First-principles data

the study of a defect (r²SCAN, along one configuration coordinate) run on stannite CuZn2InS4, substitutional Fe on the In site (FeIn) finished: defect emission linewidth (FWHM) at T = 300 K = 0.24 eV, Huang-Rhys factor of the defect = 4.6
the study of a defect (r²SCAN+rVV10, along one configuration coordinate) run on MgCd3Te4 (space group Amm2, #38), substitutional Bi on the Te site (BiTe) finished: defect emission linewidth (FWHM) at T = 300 K = 0.27 eV, Huang-Rhys factor of the defect = 16.1
the study of a defect (r²SCAN+rVV10, along one configuration coordinate) run on Ba3ScBi3 (space group Cmce, #64), substitutional Cu on the Sc site (CuSc) finished: defect emission linewidth (FWHM) at T = 300 K = 0.24 eV, Huang-Rhys factor of the defect = 18.7
the study of a defect (r²SCAN+rVV10, along one configuration coordinate) run on ScSb3Te6 (space group R-3m, #166), substitutional C on the Te site (CTe) finished: defect emission linewidth (FWHM) at T = 300 K = 0.20 eV, Huang-Rhys factor of the defect = 6.0
the study of a defect (r²SCAN+rVV10, along one configuration coordinate) run on Ba3TaAs3O (space group Pnma, #62), substitutional Ge on the As site (GeAs) finished: defect emission linewidth (FWHM) at T = 300 K = 0.26 eV, Huang-Rhys factor of the defect = 8.5
the study of a defect (r²SCAN+rVV10, along one configuration coordinate) run on Ag2HgSiTe4 (space group I-42m, #121), substitutional Ru on the Ag site (RuAg) finished: defect emission linewidth (FWHM) at T = 300 K = 0.20 eV, Huang-Rhys factor of the defect = 7.1
the study of a defect (r²SCAN+rVV10, along one configuration coordinate) run on Ag2SiSe3 (space group Cmc2_1, #36), substitutional vanadium on the Si site finished: defect emission linewidth (FWHM) at T = 300 K = 0.24 eV, Huang-Rhys factor of the defect = 6.7
the study of a defect (r²SCAN, along one configuration coordinate) run on BaV8O21 (space group P-1, #2), substitutional Ru on the vanadium site (Ru_V) finished: defect emission linewidth (FWHM) at T = 300 K = 0.55 eV, Huang-Rhys factor of the defect = 8.3